Calculated properties

Within r2SCAN, Cr4Mo3 intermetallic in C2/m (remark: doubtful: two programs disagree under PBEsol) is found to have an extinction coefficient at 589 nm of 4.500 and an extinction coefficient at 193 nm of 2.936.